DFT results

compound	functional	energy of formation [eV per atom]	measured
ice XI (H2O)	MACE-MPA-0+D3(BJ) (machine-learned potential)	-1.26	H2O (ice, P63/mmc): formation enthalpy = -292.72 kJ/mol (298 K)